Within r²SCAN+rVV10, K<sub>3</sub>Ce<sub>3</sub>InSe<sub>8</sub> (R-3m, #166) is found to have a formation energy from the elements of -1.7 eV per atom.
Ba4AuAsO (Cmcm) was studied in r²SCAN+rVV10, where its formation energy from the elements equals -1.5 eV per atom.